DFT results

Crystal  Symmetry  System  Method  Remark  Result
wurtzite GaN with 12.5% Zn on the cation sublattice compensated by V_N on 4.17% of N sites  -  no applied stress, one quasirandom Ga42Zn6N46 supercell, lowest-energy route found for polarity inversion of 48 f.u., path unconstrained  r²SCAN+rVV10  -  volume per cation site at the transition state 23.58 Å3; (c/a)_TS 1.645; calculated bandgap (at the transition state) 0.78 eV
AlIr  Pm-3m  interstitial chlorine  r2SCAN meta-GGA  -  Ω_rel (supercell size: 216 sites) 27.7 Å3; distance from the point-defect atom to the closest aluminum atom 2.09 angstrom; Bader charge of the Cl defect atom -1.02 e
4H-SiC  P63mc  C on Si's site next to interstitial O, 4H polytype, charge 0, C1 symmetry, local vibrational mode: the 2nd highest of 6  r2SCAN meta-GGA  may lie within the host's longitudinal optical band  fraction of the mode's kinetic energy localized on the defect's C atom 0.50; squared amplitude of the normalized mass-weighted eigenvector on a C atom 1.41 Å from the defect O 0.24; fraction of the mode's kinetic energy on one C atom 1.64 Å from the defect C atom 0.11; fraction of the mode's kinetic energy on one C atom 1.69 Å from the defect C atom 0.03; fraction of the mode's kinetic energy on one C atom 1.70 Å from the defect C atom 0.03; angle of the mode eigenvector to the crystallographic c axis at the defect's carbon atom 74 °
a-Si3N4 with an areal density of 4.3 per nm² for NH2 and 4.3 per nm² for NH  -  reaction [C2H2O2]H* + RuO4 → [C2H2O2]ORuO2(OH)* at a full inhibitor layer of acetic acid (bound by AcOH + NH2* → C2H3O2* + NH3; 4.3 per nm²), less one molecule per cell,, lateral cell area: 1.16 nm²  r²SCAN+rVV10  one patch of a glass that a learned potential made; the slab has a lower form  H–O distance between the reacting atoms in the transition state 1.09 angstrom; C–O distance between the reacting atoms in the transition state 2.37 angstrom; C–H distance between the reacting atoms in the transition state 1.53 angstrom